Computed values

We ran PBE on a neutral Ga vacancy in ScGaAlN3 in Imm2 (30-atom cell) (remark: doubtful: the moment doesn't fit the electron count, so bands are partly filled on this k-mesh) and found that its net spin moment of the cell is 1.511 μB and its largest spin moment on one atom is 0.193 μB.
We ran PBE on the point defect Ge_Sn^0 in ordered Sn0.25Ge0.75 in P6_3mc, #186 (32-atom cell, Sn-rich) and found that its formation energy is -0.14 eV.
When GaAl4P4As in R3m is calculated with PET-MAD-S 1.6+D3(BJ) (machine-learned potential), the volume is 20.6 Å³/atom.
We ran LDA on Ga2AsBi(11-20) in R3m, #160 (10.5 Å film) and found that its theoretical smallest direct gap is 0.265 eV.
We ran r2SCAN on D019 Mg0.25Cd0.75(0001) (10.1 Å film) (remark: doubtful) and found that its density of states within about 0.2 eV of the Fermi level is 0.259 states/eV per atom.
When beta-Ge3N4 is calculated with PBE+D3, the theoretical smallest direct gap is 1.710 eV.
We ran r2SCAN on CdMn3Te4 in P-3m1 (remark: not the ground state) and found that its density of states within about 0.2 eV of the Fermi level is 0.378 states/eV per atom, its spin polarisation near the Fermi level is 21.91 % and its largest spin moment on one atom is 4.425 μB.
When OsRuB4 (osmium ruthenium boride) in Pmm2, #25 is calculated with PBE, the theoretical band gap is 0.00 eV.
When ordered PbSe0.5Te0.5(11-20) in R-3m, #166 (6.8 Å film) is calculated with RPBE (remark: doubtful: it includes the strain energy of another functional's geometry), the surface energy is 0.42 J/m2.
Measurements on MgTa2O6 (P42/mnm) find a = 4.713, c = 9.187 Å (trirutile). We ran PBEsol on MgTa2O6 (magnesium tantalum oxide) in P4_2/mnm, #136 and found that its lattice constant a is 4.728 Å and its lattice constant c is 9.182 Å.
When the (100) surface of FePd2Ni4 in C2/m (12.7 Å film) is calculated with r2SCAN (remark: doubtful: it includes the strain energy of another functional's geometry), the surface energy is 1.91 J/m2.
We ran PBEsol on SnSiO4 in Cmmm and found that its volume is 9.9 Å³/atom.
When LaY2 in P-6m2 is calculated with PET-OMat-S (machine-learned potential), the formation energy is 0.03 eV/atom.
We ran PBEsol on the point defect Sb_S in BaPbS2 (barium lead sulfide) in R-3m, #166 (1 in 14) and found that its net spin moment of the cell is 0.991 μB and its largest spin moment on one atom is 0.186 μB.
We ran PBE on Cd5SeTe4 in R3m and found that its volume is 34.9 Å³/atom.
We ran PBEsol on a sheet of MoSeTe and found that its mean in-plane Young's modulus of the sheet is 100.5 N/m.
When a (100)-oriented surface of ZrGe (zirconium germanide) in Pnma, #62 (14.0 Å film) is calculated with PBEsol, the work function is 2.81 eV.
We ran PBE on a neutral S vacancy (next to 4 Cd) in Cd2HgS2Se in P3m1 (24-atom cell) and found that its mean outward shift of the defect site's first shell of neighbours is -0.108 Å and its largest shift of a host atom is 0.721 Å.
We ran PBE on the point defect Mn_Li (site 1 of 2) in Li2TaNbO6 (lithium tantalum niobium oxide) in R3, #146 (1 in 8) and found that its substitution energy is 2.99 eV.
When CdZnSSe(11-20) in P3m1, #156 (4.1 Å film) is calculated with PBE, the ionization energy is 6.12 eV.
We ran PBEsol+D3(BJ) on the point defect N_O in CuO (copper oxide) in P4_2/mmc, #131 (25% N) and found that its density of states within about 0.4 eV of the Fermi level is 0.449 states/eV per atom.
When a nanosheet of As4P3Br3 is calculated with MS2 (remark: doubtful), the electron affinity is 4.45 eV.
When ordered Cd0.5Mg0.5Te(11-20) in P3m1, #156 (11.4 Å film) is calculated with LDA, the surface energy is 0.38 J/m2.
We ran PBEsol on alpha-Co2Si(001) (13.9 Å film) and found that its work function is 4.74 eV.